We ran HSE06 with spin–orbit coupling on hole carriers in tetragonal Bi2 O2 S1 (I4/mmm, #139) and found that its Seebeck coefficient (1e+18 cm⁻³ doping, 600 K) is 837 μV K⁻¹, its Seebeck coefficient (1e+19 cm⁻³ doping, 600 K) is 639 μV K⁻¹, its Seebeck coefficient (1e+20 cm⁻³ doping, 600 K) is 440 μV K⁻¹ and its Seebeck coefficient (1e+21 cm⁻³ doping, 600 K) is 239 μV K⁻¹.
When electrons in the conduction band of orthorhombic Ag1 In2 Sb1 Te2 (Cmc2_1, #36) is calculated with HSE06 with spin–orbit coupling, the highest power factor normalised by the relaxation time at 300 K is 3.0 ×10¹⁰ W/(m K² s), the highest power factor normalised by the relaxation time at 600 K is 17 ×10¹⁰ W/(m K² s) and the highest power factor normalised by the relaxation time at 900 K is 36 ×10¹⁰ W/(m K² s).
When Rh 3d in C15 SrRh2 (reference: rhodium, in space group 225) is calculated with r2SCAN, the Fermi-referenced E_B is 306.21 eV, the core-level binding energy shift is -0.99 eV, the core-level binding energy shift due to initial-state effects is -1.05 eV and the final-state part of the XPS binding energy shift is 0.06 eV.
We ran r²SCAN and r²SCAN+rVV10 on orthorhombic Se2 Te1 Y2 (Immm, #71) and found that its highest polar LO phonon frequency is 261 cm^-1.